compound  symmetry  system  method  remark  result
BeCd3SeTe3  P3m1  -  TASK  -  electron effective mass 0.18 electron masses
Si2CN4  Aea2  under uniaxial strain of -2.4% in the [100] direction  r2SCAN+rVV10  -  volume 12.8 Å³ per atom
ZnIn3PTe4  P1  -  PET-MAD-S 1.6 (machine-learned potential)  -  volume 32.0 Å³ per atom
La2BiO2  I4/mmm  +3.38% shear strain between [001] and [100]  PET-OMAD-S (machine-learned potential)  -  lowest optical phonon at the zone centre (negative if imaginary) 42.87 cm⁻¹
VAs2  P6422  -  v2-sregTM  -  density of states within about 0.2 eV of the Fermi level 0.681 states/eV per atom
V2S3Te  P3m1  -  rSCAN  -  magnetic moment 0.39 μB per atom
LaCu2B2C  I4/mmm  constrained to the LaIr2B2C lattice  HISS  -  density of states within about 0.2 eV of the Fermi level 0.282 states/eV per atom
HfCu2Al  Fm-3m  constrained to the TiCu2Al lattice  PBEsol  -  density of states within about 0.2 eV of the Fermi level 0.281 states/eV per atom; mean Fermi velocity 7.901 10⁵ m/s; Drude plasma energy (mean over directions) 5.931 eV; resistivity times mean free path, ρλ (mean over directions) 11.04 10⁻¹⁶ Ω m²
PdAuIn2  P-3m1  -  HSE12  -  elastic constant C13 67.02 GPa; elastic constant C33 187.3 GPa; elastic constant C44 29.35 GPa; Poisson's ratio (Hill average) 0.438
MgZnCd2Te4  Amm2  -  r2SCAN  -  formation energy -0.68 eV per atom
RhNiCu2  Fm-3m  -  WC  -  magnetic moment 0.30 μB per atom
CaZn2PCl3  Pm  -  r2SCAN  -  lowest optical phonon at the zone centre (negative if imaginary) 50.63 cm⁻¹
MgYZn2Al  I-4m2  -  PBEsol  -  elastic constant C33 114.7 GPa; elastic constant C44 46.31 GPa; Poisson's ratio (Hill average) 0.272; longitudinal speed of sound in a polycrystal 5.165 km/s; transverse speed of sound in a polycrystal 2.892 km/s; elastic Debye temperature 358.5 K
BAl4Sb3As2  R3m  -  r2SCAN  -  lowest optical phonon at the zone centre (negative if imaginary) 41.35 cm⁻¹
Sc2CuAg  P4/mmm  -  MACE-MPA-0 (machine-learned potential)  without LO-TO splitting  highest zone-center phonon 183 cm⁻¹
TaNb2Cr2Mo  Cmmm  -  MACE-MPA-0 (machine-learned potential)  -  formation energy 0.07 eV per atom